First-principles data

Compound & Case & Functional & Remark & Forward barrier E$_{a}$,fwd, referenced to the adsorbed reactant [eV] \\
\hline
decomposition of HCHO* to HCO* + H* over Ru(0001) in the presence of coadsorbed cyclopentadienyl (Cp) at 1.9 nm⁻² & 1.59 nm² cell & rev-vdW-DF2 & this method missed its lab check on clean surfaces' barriers; a reactant or product has no intact minimum & 0.16 \\
the reaction RuCl2(CO)3* → RuCl2(CO)2* + CO* on Al-terminated RuAl(100) precovered with 14.9 Al per nm² & 1.07 nm² cell & rev-vdW-DF2 & this method missed its lab check on clean surfaces' barriers; it may split as it lands; the layer is metastable; only an estimate, as no saddle converged; further bonds break past the saddle & 0.87 \\